Relaxed structures from a DFT study of interstitial H in amorphous Sn-Zn oxide (Sn:Zn = 1:2)

They can include metastable forms and reference structures, such as a clean host or a free molecule. Learned potentials proposed many of the starting structures, and made any amorphous part.

A periodic cell (HO88Sn22Zn44, charge +1), relaxed in r2SCAN:
155
Lattice="12.4159 0 0 0 12.4159 0 0 0 12.4159" pbc="T T T"
O 2.049 6.107 0.109
Sn 4.972 8.846 0.117
Sn 2.394 4.102 0.247
Zn 8.897 8.643 0.203
O 2.943 8.968 0.275
O 0.707 10.373 0.57
Sn 5.101 12.022 0.596
O 2.776 2.175 0.676
O 9.156 4.091 0.664
H 0.416 8.851 0.697
O 3.003 11.76 0.776
O 10.399 11.833 0.808
O 0.323 7.873 0.966
O 8.655 1.483 1.314
Zn 8.466 11.986 1.307
Sn 11.258 4.07 1.367
Zn 11.226 1.023 1.517
Zn 7.519 4.952 1.506
O 4.516 7.283 1.53
O 3.998 4.456 1.554
Sn 2.403 7.468 1.565
Zn 11.328 10.398 1.576
O 0.836 3.848 1.666
O 5.395 10.254 1.651
Zn 4.975 2.809 1.791
O 9.982 8.908 1.817
O 5.089 0.943 2.138
Zn 11.204 7.373 2.132
Sn 1.869 10.827 2.16
Zn 1.636 2.064 2.253
O 10.484 5.629 2.31
O 0.474 0.552 2.437
O 6.794 3.426 2.622
O 10.79 2.605 2.757
O 2.52 9.057 2.831
Zn 8.694 2.524 2.942
O 8.352 11.209 3.064
O 7.109 6.138 3.245
O 2.033 6.268 3.165
Zn 5.211 6.74 3.224
O 0.043 10.494 3.199
Zn 3.037 4.604 3.278
Zn 6.438 10.513 3.313
Zn 9.243 9.455 3.569
Zn 3.961 0.639 3.687
O 2.844 2.715 3.741
O 2.444 11.798 3.797
O 11.664 7.294 4.01
O 4.778 4.987 4.217
Zn 10.179 5.608 4.279
O 7.454 9.132 4.345
Sn 6.776 4.437 4.397
Sn 0.506 12.233 4.403
Zn 11.643 2.825 4.479
O 8.832 4.039 4.503
Zn 12.259 9.089 4.511
O 5.513 11.853 4.454
Zn 9.214 12.036 4.549
Zn 3.142 8.705 4.57
O 8.493 1.37 4.655
Zn 7.554 7.292 4.784
O 11.895 4.698 4.883
Sn 0.784 6.268 4.889
Zn 6.604 0.957 4.976
O 11.011 12.308 5.042
O 4.645 7.523 5.086
O 0.692 1.705 5.152
O 1.406 8.162 5.304
O 10.405 9.476 5.263
O 2.276 5.076 5.644
O 3.631 0.959 5.657
O 6.712 2.874 5.694
O 9.184 6.661 5.661
Sn 2.507 2.655 5.773
O 0.602 10.924 6.001
Sn 4.301 5.559 6.133
O 6.519 5.593 6.122
O 3.575 9.852 6.126
Sn 8.786 2.752 6.175
Zn 7.816 9.773 6.225
O 10.804 2.754 6.368
Sn 4.587 11.705 6.359
Zn 10.563 7.918 6.635
O 4.06 3.623 6.705
Sn 11 10.968 6.672
O 8.889 11.326 6.652
O 12.047 6.469 6.77
Zn 1.66 9.496 6.808
O 6.057 10.382 6.841
O 6.074 0.645 6.91
Sn 5.118 8.579 6.949
Zn 11.192 4.614 6.986
O 7.096 8.043 6.954
Zn 12.243 1.66 7.243
Zn 5.489 2.465 7.279
O 1.649 2.206 7.546
O 8.903 4.397 7.487
Sn 8.065 6.323 7.468
O 4.326 6.805 7.697
O 11.517 9.392 7.804
Zn 7.542 12.22 7.847
O 11.365 0.042 7.953
O 8.507 1.825 8.043
O 1.786 8.042 8.047
O 9.573 7.386 8.244
O 3.761 11.834 8.18
Zn 2.824 0.992 8.541
Sn 0.506 6.559 8.569
O 6.051 3.331 8.85
O 12.009 4.753 8.819
O 4.649 9.087 8.841
Zn 10.049 1.068 9.008
Sn 7.939 3.669 9.234
O 7.491 5.712 9.349
Zn 4.926 10.935 9.441
O 11.806 1.925 9.481
O 2.207 5.965 9.517
Sn 3.315 7.736 9.49
Zn 0.135 9.467 9.476
O 6.83 11.578 9.546
O 3.506 2.345 9.657
Zn 2.773 4.112 9.675
Zn 0.225 0.233 9.851
Zn 9.962 8.138 9.932
O 12.021 7.55 10.101
O 2.004 9.253 10.191
O 9.684 3.731 10.385
Sn 11.839 3.609 10.512
O 12.062 10.994 10.509
O 2.058 12.373 10.497
Zn 5.206 2.928 10.58
O 9.318 0.649 10.773
Zn 6.932 0.651 10.823
Zn 7.489 10.358 10.933
O 7.368 2.595 10.978
O 1.329 3.597 11.003
Zn 7.128 6.838 10.965
O 9.352 9.769 10.989
O 4.598 7.37 11.068
O 4 4.318 11.317
Zn 10.371 11.411 11.279
Zn 3.044 1.391 11.372
O 9.124 7.141 11.417
O 4.529 10.613 11.389
O 5.06 1.055 11.586
Zn 9.543 5.382 11.65
Sn 2.271 10.636 11.562
Zn 0.354 6.694 11.704
O 11.547 5.138 11.941
O 6.911 8.704 11.923
Sn 9.126 2.313 11.993
O 11.2 2.457 12.368
O 6.71 5.639 12.398
Zn 4.817 5.734 12.368
O 7.083 11.764 12.387

A periodic cell (HO88Sn22Zn44, charge +1), relaxed in HSE06:
155
Lattice="12.4159 0 0 0 12.4159 0 0 0 12.4159" pbc="T T T"
O 2.056 6.099 0.126
Sn 4.967 8.844 0.121
Zn 8.894 8.634 0.198
Sn 2.382 4.094 0.266
O 2.949 8.974 0.298
O 0.731 10.371 0.56
Sn 5.105 12.016 0.593
O 2.737 2.17 0.674
O 9.155 4.103 0.652
H 0.436 8.837 0.695
O 3.019 11.737 0.789
O 10.396 11.832 0.803
O 0.341 7.872 0.968
O 8.69 1.501 1.306
Zn 8.473 12.006 1.32
Sn 11.252 4.078 1.357
Zn 11.195 1.04 1.513
Zn 7.511 4.951 1.501
O 4.511 7.284 1.527
Zn 11.343 10.401 1.549
O 3.971 4.437 1.57
Sn 2.411 7.458 1.567
O 5.404 10.253 1.639
O 0.817 3.854 1.657
Zn 4.978 2.809 1.818
O 9.993 8.907 1.808
O 5.083 0.932 2.127
Zn 11.217 7.379 2.144
Sn 1.884 10.783 2.151
Zn 1.613 2.064 2.257
O 10.505 5.63 2.308
O 0.426 0.574 2.449
O 6.797 3.432 2.638
O 10.786 2.64 2.755
O 2.538 9.04 2.832
Zn 8.701 2.534 2.949
O 8.362 11.216 3.074
O 2.021 6.275 3.16
Zn 5.22 6.73 3.216
O 0.059 10.482 3.175
Zn 3.028 4.61 3.303
O 7.111 6.133 3.257
Zn 6.456 10.507 3.307
Zn 9.25 9.459 3.562
Zn 3.975 0.567 3.67
O 2.811 2.724 3.755
O 2.415 11.797 3.759
O 11.675 7.296 4.021
O 4.788 4.987 4.219
Zn 10.192 5.611 4.283
O 7.47 9.125 4.341
Sn 6.781 4.444 4.405
Sn 0.484 12.219 4.371
Zn 11.657 2.842 4.474
O 8.828 4.048 4.516
Zn 12.259 9.101 4.521
O 5.533 11.84 4.462
Zn 3.151 8.69 4.577
Zn 9.194 12.039 4.588
O 8.5 1.384 4.669
Zn 7.541 7.288 4.804
O 11.915 4.713 4.906
Sn 0.795 6.286 4.894
Zn 6.61 0.964 4.987
O 11.009 12.282 5.033
O 0.685 1.678 5.143
O 4.663 7.526 5.082
O 1.411 8.17 5.305
O 10.406 9.478 5.268
O 3.647 0.922 5.629
O 2.292 5.131 5.635
O 6.725 2.883 5.691
O 9.177 6.653 5.673
Sn 2.524 2.593 5.758
O 0.591 10.918 5.974
Sn 4.293 5.559 6.12
O 6.511 5.585 6.126
O 3.593 9.853 6.123
Sn 8.792 2.768 6.176
Zn 7.811 9.761 6.226
O 10.803 2.766 6.365
Sn 4.61 11.694 6.362
Zn 10.559 7.917 6.647
O 4.048 3.613 6.662
Sn 11.002 10.966 6.669
O 8.89 11.315 6.652
O 12.067 6.484 6.784
Zn 1.675 9.506 6.794
O 6.055 10.365 6.848
O 6.076 0.644 6.904
O 7.081 8.022 6.949
Sn 5.115 8.566 6.944
Zn 11.248 4.609 6.981
Zn 12.251 1.621 7.185
Zn 5.502 2.487 7.261
O 1.66 2.162 7.51
O 8.873 4.391 7.491
Sn 8.061 6.314 7.467
O 4.301 6.809 7.668
O 11.507 9.408 7.807
Zn 7.544 12.225 7.85
O 11.356 0.049 7.933
O 8.515 1.835 8.032
O 1.769 8.075 8.071
O 9.543 7.396 8.243
O 3.781 11.838 8.169
Zn 2.841 0.991 8.551
Sn 0.51 6.578 8.575
O 12.028 4.767 8.826
O 4.642 9.075 8.827
O 6.058 3.303 8.858
Zn 10.066 1.095 9.004
Sn 7.935 3.664 9.228
O 7.485 5.696 9.338
Zn 4.936 10.924 9.432
O 11.82 1.93 9.496
O 2.21 5.994 9.508
Sn 3.302 7.756 9.49
Zn 0.137 9.476 9.486
O 6.833 11.582 9.553
O 3.48 2.352 9.673
Zn 2.76 4.131 9.71
Zn 0.228 0.24 9.885
Zn 9.948 8.14 9.931
O 12.024 7.55 10.101
O 2.013 9.257 10.217
O 9.686 3.731 10.369
Sn 11.837 3.616 10.505
O 12.029 11.005 10.494
O 2.062 12.353 10.515
Zn 5.19 2.923 10.576
Zn 6.94 0.653 10.837
O 9.32 0.674 10.77
Zn 7.474 10.358 10.948
O 7.383 2.603 10.976
O 1.312 3.634 11.019
Zn 7.123 6.822 10.972
O 9.332 9.766 10.995
O 4.567 7.391 11.068
O 3.986 4.306 11.339
Zn 10.345 11.415 11.273
Zn 3.044 1.383 11.382
O 9.108 7.134 11.409
O 4.53 10.606 11.393
O 5.059 1.046 11.593
Zn 9.555 5.381 11.63
Sn 2.299 10.633 11.574
Zn 0.362 6.684 11.707
O 11.542 5.137 11.932
O 6.891 8.7 11.928
Sn 9.132 2.329 11.984
O 11.189 2.479 12.361
O 6.681 5.642 12.408
Zn 4.79 5.743 12.36
O 7.08 11.772 12.402

A periodic cell (HO88Sn22Zn44, charge -1), relaxed in r2SCAN:
155
Lattice="12.4159 0 0 0 12.4159 0 0 0 12.4159" pbc="T T T"
Zn 4.891 5.742 0.109
O 6.789 5.66 0.112
O 2.028 6.105 0.125
Sn 2.482 4.106 0.222
Zn 8.881 8.667 0.235
Sn 4.931 8.824 0.221
O 2.895 9.079 0.428
O 0.809 10.723 0.489
O 2.928 2.177 0.637
Sn 5.183 12.059 0.623
O 9.331 4.178 0.754
O 3.135 11.82 0.798
O 10.454 11.782 0.805
O 0.2 7.839 1.105
O 8.691 1.516 1.311
Zn 11.541 10.218 1.3
Zn 8.552 12.002 1.303
Sn 11.424 4.022 1.357
Zn 11.214 0.979 1.538
O 0.998 3.742 1.631
O 4.055 4.453 1.583
O 4.399 7.286 1.596
Sn 2.205 7.471 1.605
Zn 7.824 5.381 1.68
O 5.42 10.27 1.691
Zn 5.173 2.889 1.838
O 10.008 9.052 1.757
Zn 10.999 7.304 2.108
Sn 1.989 10.753 2.111
O 5.199 0.997 2.156
Zn 1.776 1.979 2.182
H 11.493 5.512 2.2
O 0.451 0.661 2.473
O 9.309 6.413 2.637
O 6.869 3.511 2.694
O 10.778 2.632 2.763
Zn 8.678 2.609 2.937
O 2.503 9.009 2.929
O 0.122 10.497 3.117
O 8.336 11.321 3.088
O 2.046 6.224 3.244
Zn 3.032 4.549 3.267
O 6.792 6.187 3.324
Zn 6.478 10.54 3.337
Zn 4.977 6.796 3.374
Zn 9.363 9.659 3.503
Zn 3.992 0.688 3.672
O 2.485 11.832 3.713
O 2.869 2.674 3.775
O 11.657 7.204 3.966
Zn 8.157 7.327 4.011
Zn 10.152 5.621 4.311
Zn 12.268 9.022 4.313
O 7.552 9.122 4.261
Sn 0.531 12.228 4.334
O 4.672 4.94 4.35
Zn 11.63 2.789 4.489
Sn 6.705 4.512 4.474
O 5.518 11.877 4.464
O 8.783 4.123 4.58
Zn 9.159 12.092 4.636
O 8.494 1.438 4.683
Zn 3.055 8.72 4.693
O 11.835 4.687 4.825
Sn 0.76 6.218 4.918
Zn 6.596 0.999 4.997
O 11.012 12.286 4.962
O 0.683 1.692 5.182
O 4.51 7.495 5.229
O 10.501 9.474 5.197
O 1.302 8.15 5.343
O 3.615 0.945 5.67
O 6.676 2.888 5.727
O 9.126 6.783 5.66
Sn 2.489 2.64 5.812
O 2.201 5.029 5.78
O 0.655 11.04 6.001
Zn 7.814 9.57 6.149
Sn 8.761 2.814 6.204
O 3.533 9.868 6.201
Sn 4.262 5.516 6.269
O 6.43 5.52 6.287
O 10.79 2.762 6.375
Sn 4.563 11.708 6.36
Zn 10.595 7.925 6.606
Sn 11.039 10.968 6.597
O 8.868 11.198 6.575
O 4.017 3.573 6.824
O 12.02 6.428 6.797
O 6.063 10.387 6.799
O 6.093 0.629 6.933
Zn 1.458 9.468 6.857
Zn 11.109 4.618 7.042
Sn 5.07 8.575 7.012
Zn 12.224 1.607 7.209
O 7.021 8.106 7.187
Zn 5.52 2.454 7.358
Sn 8.021 6.396 7.41
O 8.965 4.508 7.477
O 1.62 2.155 7.583
O 11.706 9.402 7.7
Zn 7.396 11.855 7.749
O 4.307 6.788 7.817
O 11.24 0.055 7.888
O 8.523 1.984 8.094
O 1.784 8.015 8.086
O 9.564 7.474 8.209
O 3.81 11.866 8.214
Zn 2.826 0.999 8.567
Sn 0.508 6.532 8.601
O 12.032 4.723 8.824
O 6.085 3.413 8.875
O 4.609 9.106 8.89
Zn 9.997 1.074 8.996
Sn 7.983 3.742 9.242
O 7.559 5.772 9.369
O 11.786 1.89 9.499
O 2.209 5.936 9.546
Zn 0.127 9.455 9.524
Zn 4.918 10.944 9.488
O 3.605 2.351 9.646
Sn 3.301 7.722 9.55
O 6.842 11.523 9.567
Zn 2.858 4.112 9.677
Zn 0.228 0.249 9.931
Zn 9.915 8.136 9.932
O 12 7.557 10.105
O 1.999 9.253 10.253
O 9.728 3.767 10.415
O 11.941 11.015 10.414
Sn 11.916 3.583 10.508
O 2.082 12.393 10.484
Zn 5.293 2.947 10.621
Zn 7.068 0.644 10.812
O 9.276 0.704 10.793
O 7.403 2.666 11.009
O 1.415 3.51 10.988
Zn 7.174 6.79 11.035
O 9.305 9.766 10.978
Zn 7.424 10.297 10.976
O 4.531 7.392 11.167
Zn 3.14 1.389 11.347
O 4.092 4.368 11.328
Zn 10.295 11.43 11.276
O 4.559 10.581 11.421
O 5.162 1.015 11.533
O 9.17 7.151 11.466
Sn 2.359 10.676 11.571
Zn 9.669 5.406 11.659
Zn 0.267 6.822 11.833
O 11.646 5.11 11.884
Sn 9.16 2.406 12.028
O 6.885 8.665 11.997
O 11.256 2.44 12.366
O 7.14 11.745 12.408

A periodic cell (HO88Sn22Zn44, charge -1), relaxed in HSE06:
155
Lattice="12.4159 0 0 0 12.4159 0 0 0 12.4159" pbc="T T T"
O 7.136 11.752 0.002
Zn 4.87 5.739 0.121
O 6.77 5.668 0.123
O 2.049 6.089 0.142
Sn 2.473 4.091 0.242
Zn 8.884 8.662 0.224
Sn 4.925 8.817 0.218
O 2.9 9.07 0.436
O 0.827 10.711 0.488
O 2.885 2.164 0.639
Sn 5.182 12.047 0.617
O 9.327 4.186 0.737
O 3.147 11.789 0.807
O 10.446 11.795 0.791
O 0.226 7.812 1.109
O 8.721 1.535 1.301
Sn 11.41 4.032 1.346
Zn 11.539 10.257 1.303
Zn 8.55 12.024 1.311
Zn 11.182 1.005 1.534
O 0.975 3.746 1.624
O 4.037 4.427 1.596
O 4.401 7.285 1.592
Sn 2.212 7.459 1.608
Zn 7.834 5.402 1.676
O 10.017 9.06 1.745
O 5.428 10.263 1.674
Zn 5.177 2.879 1.865
O 5.186 0.977 2.142
Zn 11.014 7.326 2.12
Sn 1.994 10.722 2.104
Zn 1.744 1.984 2.194
H 11.486 5.487 2.226
O 0.405 0.676 2.482
O 9.318 6.426 2.638
O 6.859 3.486 2.733
O 10.772 2.668 2.763
Zn 8.679 2.615 2.946
O 2.515 8.998 2.923
O 0.132 10.488 3.105
O 8.345 11.334 3.095
O 2.044 6.23 3.245
Zn 3.03 4.552 3.288
O 6.803 6.166 3.329
Zn 6.49 10.541 3.325
Zn 4.993 6.786 3.368
Zn 9.367 9.668 3.49
Zn 4 0.63 3.659
O 2.455 11.835 3.677
O 2.846 2.678 3.787
O 11.673 7.205 3.973
Zn 8.155 7.313 4.025
O 7.568 9.118 4.241
Zn 10.163 5.632 4.31
Zn 12.269 9.031 4.331
Sn 0.512 12.219 4.311
O 4.683 4.942 4.351
Zn 11.645 2.813 4.486
Sn 6.709 4.509 4.488
O 5.535 11.868 4.472
O 8.779 4.134 4.593
O 8.502 1.45 4.704
Zn 3.059 8.709 4.692
Zn 9.147 12.097 4.665
O 11.848 4.706 4.849
Sn 0.77 6.229 4.923
Zn 6.605 1.004 5.019
O 11.009 12.261 4.95
O 0.681 1.674 5.167
O 4.523 7.499 5.219
O 10.5 9.476 5.199
O 1.309 8.152 5.346
O 3.629 0.914 5.647
O 6.697 2.896 5.74
O 9.124 6.781 5.67
Sn 2.504 2.589 5.798
O 2.216 5.07 5.773
O 0.643 11.035 5.974
Zn 7.81 9.552 6.134
Sn 8.774 2.834 6.206
O 3.55 9.869 6.193
Sn 4.25 5.514 6.253
O 6.422 5.514 6.289
O 10.793 2.775 6.372
Sn 4.579 11.698 6.361
Zn 10.596 7.926 6.62
Sn 11.038 10.968 6.59
O 8.867 11.18 6.577
O 4.011 3.563 6.781
O 12.036 6.439 6.816
Zn 1.458 9.473 6.849
O 6.061 10.372 6.801
O 6.093 0.623 6.935
Sn 5.063 8.563 7
Zn 11.127 4.624 7.05
Zn 12.23 1.581 7.165
O 7.001 8.086 7.164
Zn 5.531 2.47 7.347
Sn 8.015 6.394 7.406
O 1.632 2.116 7.549
O 8.962 4.52 7.477
O 11.703 9.421 7.698
Zn 7.38 11.823 7.747
O 4.277 6.793 7.787
O 11.222 0.065 7.857
O 8.54 2.017 8.088
O 1.767 8.041 8.112
O 9.531 7.493 8.205
O 3.821 11.867 8.201
Zn 2.844 1.001 8.575
Sn 0.511 6.545 8.611
O 12.045 4.736 8.839
O 6.096 3.397 8.88
O 4.604 9.093 8.87
Zn 10.015 1.098 8.992
Sn 7.986 3.743 9.232
O 7.556 5.76 9.358
O 11.803 1.891 9.52
O 2.211 5.962 9.543
Sn 3.295 7.737 9.545
Zn 0.137 9.464 9.531
Zn 4.916 10.93 9.479
O 6.836 11.519 9.573
O 3.589 2.359 9.66
Zn 2.85 4.131 9.718
Zn 9.905 8.136 9.93
Zn 0.243 0.259 9.986
O 12.005 7.56 10.105
O 2.015 9.263 10.266
O 9.73 3.767 10.4
O 11.922 11.027 10.4
Sn 11.915 3.588 10.508
O 2.098 12.374 10.502
Zn 5.288 2.948 10.615
Zn 7.072 0.645 10.818
O 9.274 0.724 10.787
O 7.415 2.675 11.003
O 1.401 3.539 11.004
Zn 7.164 6.78 11.038
O 9.29 9.766 10.979
Zn 7.411 10.297 10.989
O 4.513 7.407 11.158
Zn 10.276 11.434 11.264
Zn 3.149 1.383 11.356
O 4.082 4.353 11.354
O 4.558 10.571 11.421
O 5.163 1.009 11.545
O 9.154 7.144 11.455
Zn 9.677 5.405 11.638
Sn 2.378 10.669 11.585
Zn 0.288 6.808 11.836
O 11.643 5.11 11.881
Sn 9.161 2.42 12.014
O 6.867 8.663 12.001
O 11.243 2.46 12.359

A periodic cell (HO88Sn22Zn44, charge +1), relaxed in r2SCAN:
155
Lattice="12.4159 0 0 0 12.4159 0 0 0 12.4159" pbc="T T T"
O 2.036 6.123 0.086
Sn 2.374 4.13 0.241
Zn 8.924 8.611 0.236
Sn 5 8.838 0.157
O 2.891 8.916 0.318
Sn 5.09 11.982 0.536
O 0.642 10.562 0.606
O 2.964 11.726 0.608
O 2.764 2.194 0.661
O 9.142 4.048 0.68
O 10.438 11.683 0.849
O 0.29 7.835 1.125
O 8.826 1.415 1.338
Zn 8.514 11.917 1.313
Sn 11.255 4.042 1.394
Zn 7.495 4.913 1.498
O 4.468 7.274 1.523
Zn 11.392 10.148 1.535
Zn 11.146 0.944 1.564
O 3.991 4.445 1.558
Sn 2.25 7.425 1.626
O 0.842 3.866 1.679
O 5.35 10.251 1.692
Zn 4.927 2.771 1.762
O 9.952 8.813 1.874
O 5.042 0.903 2.085
Sn 1.915 10.79 2.11
Zn 1.617 2.066 2.24
Zn 11.24 7.284 2.198
O 10.458 5.568 2.372
O 0.428 0.597 2.461
O 6.789 3.382 2.624
O 10.79 2.603 2.791
O 2.59 9.052 2.812
Zn 8.7 2.516 2.941
O 8.338 11.192 3.087
O 7.086 6.112 3.226
Zn 5.19 6.729 3.198
O 0.098 10.461 3.202
Zn 3.04 4.577 3.278
O 2.047 6.239 3.252
Zn 6.427 10.518 3.332
Zn 9.233 9.439 3.583
Zn 3.974 0.63 3.685
O 2.843 2.698 3.746
O 2.455 11.805 3.726
O 11.662 7.26 4.103
O 4.77 4.984 4.218
Zn 10.181 5.585 4.329
Sn 6.761 4.422 4.39
O 7.439 9.114 4.365
Sn 0.512 12.212 4.368
Zn 11.652 2.821 4.493
O 8.813 4.044 4.518
Zn 12.28 9.069 4.507
O 5.518 11.873 4.471
Zn 9.216 12.044 4.542
Zn 3.168 8.699 4.559
O 8.488 1.373 4.661
Zn 7.549 7.266 4.755
Zn 6.605 0.968 4.999
O 11.899 4.683 4.979
Sn 0.794 6.254 4.963
O 11.017 12.296 5.034
O 4.671 7.528 5.082
O 0.694 1.683 5.169
O 1.447 8.158 5.342
O 10.417 9.468 5.272
O 3.602 0.932 5.664
O 6.703 2.88 5.711
O 2.28 5.064 5.707
O 9.169 6.673 5.671
Sn 2.515 2.652 5.779
O 0.609 10.931 6.009
Sn 4.31 5.556 6.136
O 6.517 5.61 6.119
O 3.596 9.866 6.115
Sn 8.775 2.763 6.177
Zn 7.841 9.757 6.226
O 10.783 2.744 6.368
Sn 4.595 11.72 6.386
Zn 10.57 7.924 6.642
O 8.895 11.33 6.647
O 4.087 3.613 6.695
Sn 10.999 10.97 6.658
O 12.082 6.505 6.824
Zn 1.71 9.525 6.786
O 6.08 10.4 6.834
O 6.072 0.659 6.939
Sn 5.143 8.595 6.928
Zn 11.19 4.609 7.026
O 7.107 8.058 7.013
Zn 12.247 1.682 7.175
Zn 5.503 2.476 7.331
O 8.926 4.412 7.49
Sn 8.077 6.333 7.475
O 1.648 2.225 7.552
O 4.269 6.853 7.666
Zn 7.523 12.164 7.845
O 11.369 0.059 7.946
O 11.432 9.44 7.866
O 8.479 1.85 8.044
O 1.67 8.227 8.224
O 3.777 11.839 8.219
O 9.608 7.361 8.256
Zn 2.856 1.034 8.524
Sn 0.485 6.569 8.639
O 4.632 9.116 8.81
O 6.083 3.403 8.86
O 11.983 4.787 8.859
Zn 10.008 1.113 8.981
Sn 7.972 3.69 9.244
O 11.733 2.022 9.399
O 7.512 5.731 9.36
O 2.249 5.995 9.438
Zn 0.212 9.405 9.417
Sn 3.345 7.755 9.47
Zn 4.928 10.931 9.5
Zn 0.139 0.314 9.614
O 3.595 2.412 9.588
O 6.866 11.555 9.56
Zn 2.806 4.148 9.658
Zn 9.961 8.154 9.933
O 12.026 7.584 10.163
O 1.965 0.232 10.353
O 9.682 3.741 10.413
O 2.081 9.316 10.436
Sn 11.845 3.624 10.54
O 12.248 11.033 10.497
Zn 5.256 2.987 10.589
Zn 6.923 0.633 10.81
O 9.427 0.62 10.778
O 7.402 2.546 10.971
O 1.353 3.601 10.97
Zn 7.179 6.819 10.999
O 9.389 9.772 11.008
Zn 7.482 10.345 11.002
O 4.553 7.409 11.085
Zn 3.098 1.515 11.323
O 4.003 4.338 11.323
Zn 10.443 11.381 11.32
O 9.165 7.128 11.428
O 4.79 10.546 11.429
O 5.056 1.047 11.544
Sn 1.76 10.997 11.45
Zn 9.542 5.365 11.695
H 2.531 8.797 11.81
Zn 0.214 6.807 11.882
Sn 9.161 2.276 11.99
O 11.542 5.13 11.98
O 6.957 8.649 11.989
O 11.227 2.453 12.367
O 6.686 5.591 12.382
Zn 4.789 5.765 12.399
O 7.118 11.797 12.414

A periodic cell (HO88Sn22Zn44, charge +1), relaxed in HSE06:
155
Lattice="12.4159 0 0 0 12.4159 0 0 0 12.4159" pbc="T T T"
O 7.113 11.806 0.014
O 2.059 6.1 0.1
Zn 8.92 8.603 0.234
Sn 4.997 8.834 0.163
Sn 2.366 4.109 0.259
O 2.897 8.908 0.335
Sn 5.087 11.969 0.523
O 0.644 10.555 0.604
O 2.964 11.686 0.589
O 2.716 2.176 0.653
O 9.142 4.063 0.668
O 10.426 11.7 0.838
O 0.319 7.808 1.125
O 8.84 1.443 1.327
Zn 8.512 11.948 1.328
Sn 11.249 4.057 1.383
Zn 7.493 4.919 1.499
O 4.467 7.27 1.522
Zn 11.38 10.185 1.54
Zn 11.12 0.974 1.552
O 3.968 4.414 1.573
Sn 2.261 7.403 1.626
O 0.823 3.87 1.67
O 5.348 10.251 1.685
Zn 4.949 2.768 1.791
O 9.964 8.819 1.868
O 5.029 0.888 2.065
Sn 1.93 10.733 2.087
Zn 1.596 2.064 2.247
Zn 11.259 7.298 2.207
O 10.476 5.577 2.366
O 0.374 0.624 2.475
O 6.79 3.391 2.643
O 10.782 2.646 2.789
O 2.603 9.027 2.812
Zn 8.708 2.532 2.949
O 8.352 11.2 3.097
O 7.087 6.112 3.244
Zn 5.196 6.72 3.196
O 0.112 10.449 3.185
Zn 3.035 4.58 3.301
O 2.04 6.242 3.253
Zn 6.444 10.513 3.322
Zn 9.238 9.439 3.578
Zn 3.99 0.549 3.664
O 2.425 11.803 3.666
O 2.811 2.708 3.761
O 11.677 7.262 4.113
O 4.777 4.987 4.226
Zn 10.194 5.593 4.328
Sn 0.495 12.197 4.334
Sn 6.763 4.432 4.402
O 7.453 9.111 4.359
Zn 11.668 2.84 4.485
O 8.808 4.056 4.529
Zn 12.281 9.079 4.521
O 5.541 11.861 4.479
Zn 3.172 8.682 4.568
Zn 9.201 12.048 4.58
O 8.497 1.389 4.675
Zn 7.53 7.266 4.786
Zn 6.614 0.974 5.012
O 11.917 4.699 4.998
Sn 0.804 6.27 4.972
O 11.019 12.272 5.032
O 4.684 7.53 5.086
O 0.69 1.655 5.151
O 1.449 8.166 5.347
O 10.42 9.47 5.279
O 3.615 0.888 5.631
O 6.718 2.889 5.708
O 2.294 5.123 5.719
O 9.164 6.668 5.682
Sn 2.532 2.586 5.764
O 0.604 10.925 5.982
Sn 4.298 5.556 6.131
O 6.508 5.598 6.129
O 3.612 9.867 6.115
Sn 8.782 2.782 6.176
Zn 7.835 9.75 6.224
O 10.784 2.755 6.363
Sn 4.618 11.708 6.39
O 8.9 11.322 6.649
O 4.074 3.599 6.652
Zn 10.567 7.923 6.652
Sn 11.005 10.968 6.654
O 12.1 6.521 6.839
Zn 1.722 9.533 6.781
O 6.079 10.383 6.843
O 6.074 0.658 6.933
Sn 5.137 8.583 6.927
Zn 11.233 4.606 7.028
O 7.091 8.037 6.994
Zn 12.249 1.645 7.119
Zn 5.515 2.498 7.312
O 1.656 2.173 7.513
O 8.909 4.413 7.493
Sn 8.074 6.328 7.476
O 4.26 6.853 7.654
Zn 7.525 12.166 7.848
O 11.37 0.059 7.937
O 11.436 9.454 7.863
O 8.488 1.866 8.031
O 1.668 8.252 8.247
O 3.799 11.842 8.209
O 9.573 7.386 8.253
Zn 2.869 1.028 8.537
Sn 0.496 6.583 8.643
O 4.625 9.106 8.8
O 6.091 3.381 8.864
O 12.003 4.802 8.866
Zn 10.021 1.148 8.976
Sn 7.97 3.688 9.236
O 11.744 2.033 9.404
O 7.512 5.718 9.351
O 2.252 6.023 9.438
Zn 0.206 9.406 9.426
Sn 3.338 7.774 9.474
Zn 4.943 10.921 9.493
Zn 0.135 0.319 9.607
O 3.574 2.421 9.596
O 6.875 11.56 9.565
Zn 2.796 4.167 9.695
Zn 9.946 8.153 9.938
O 12.032 7.581 10.16
O 1.959 0.22 10.35
O 9.682 3.742 10.395
Sn 11.844 3.631 10.535
O 2.093 9.332 10.46
O 12.239 11.041 10.5
Zn 5.243 2.98 10.58
Zn 6.928 0.634 10.824
O 9.435 0.647 10.775
O 7.416 2.551 10.965
O 1.337 3.628 10.985
Zn 7.168 6.803 11.012
O 9.371 9.773 11.015
Zn 7.459 10.343 11.024
O 4.532 7.426 11.085
Zn 3.092 1.508 11.324
O 3.992 4.317 11.347
Zn 10.417 11.389 11.313
O 9.146 7.122 11.423
O 4.83 10.53 11.432
Sn 1.732 11.005 11.447
O 5.05 1.034 11.541
Zn 9.556 5.364 11.671
H 2.539 8.821 11.827
Zn 0.238 6.791 11.881
Sn 9.165 2.296 11.98
O 11.54 5.13 11.968
O 6.943 8.638 12.009
O 11.215 2.478 12.359
O 6.659 5.588 12.393
Zn 4.762 5.766 12.398
